- AgZn2InTe4 (I-4), (110) surface: r²SCAN+rVV10 (remark: may be polar) surface energy 0.5 J/m²
- Pt4Mg7Ca3 (20-3) (C2/m): DFT (r2SCAN) surface energy 0.9 J/m²
- MoRb2O4 (001) (C2/m): r²SCAN+rVV10 surface energy 0.3 J/m²
- Ga2Co3Gd (30-31) (P6/mmm): DFT (r2SCAN) surface energy 1.5 J/m²
- AlInTe3 (130) (Cc): DFT (r2SCAN) (remark: perhaps lowered by a distortion) surface energy 0.4 J/m²
- Au5Pd7 (100) (C2/m): DFT (r2SCAN) surface energy 1.4 J/m²
- PdLi (20-21) (P-6m2): DFT (r2SCAN) surface energy 1.2 J/m²
- Mg26SiSe27 (Fm-3m), (100) surface: DFT (r2SCAN) surface energy 0.4 J/m²
- PdNiP (11-21) (P-62m), no spin: DFT (r2SCAN) surface energy 0.9 J/m²
- GaFe8Ta3 (10-10) (P3m1): DFT (r2SCAN) surface energy 2.6 J/m²
- Bi8Pd3La4 (114) (P-4m2): r²SCAN+rVV10 surface energy 0.9 J/m²
- LaY7Cr8Te8O48 (P-1), (-1101) surface: r²SCAN+U (remark: may be polar) surface energy 1.3 J/m²
- WV (011) (Cmmm): DFT (r2SCAN) surface energy 3.6 J/m²
- Ti2Hf3Ge3 (10-11) (P6_3/mcm): DFT (r2SCAN) surface energy 2.2 J/m²
- Sc3Te (041) (Cmcm): DFT (PBEsol) surface energy 1.2 J/m²
- Bi2Rh3Se2 (001) (C2/m): DFT (r2SCAN) surface energy 0.2 J/m²